First-principles data

formula & symmetry & case & theory & remark & result \\
\hline
Ca5Hg3 & I4/mcm, #140 & r2SCAN-relaxed structure & LAK & - & ρ₀λ product along a (constant mean free path approximation) 23.4 ×10⁻¹⁶ Ω m²; (ρ₀λ)_c, constant mean free path 17.6 ×10⁻¹⁶ Ω m²; constant-mean-free-path ρλ (harmonic mean over the three principal axes) 21.0 ×10⁻¹⁶ Ω m² \\
Sc5Ge3 & P63/mcm & r2SCAN structure & HSE06 & - & ρ₀λ product along a (constant mean free path approximation) 40.2 ×10⁻¹⁶ Ω m²; (ρ₀λ)_c, constant mean free path 28.7 ×10⁻¹⁶ Ω m²; constant-mean-free-path ρλ (harmonic mean over the three principal axes) 35.4 ×10⁻¹⁶ Ω m² \\
TlCu4S3 & P4/mmm, #123 & r2SCAN-relaxed structure & HSE06 & - & ρ₀λ product along a (constant mean free path approximation) 21.6 ×10⁻¹⁶ Ω m²; (ρ₀λ)_c, constant mean free path 97.8 ×10⁻¹⁶ Ω m²; constant-mean-free-path ρλ (harmonic mean over the three principal axes) 29.2 ×10⁻¹⁶ Ω m² \\
CsCl-type ScAl & - & - & TASK & not checked against measurements & ρ₀λ figure of merit in the constant-mean-free-path approximation 21.2 ×10⁻¹⁶ Ω m² \\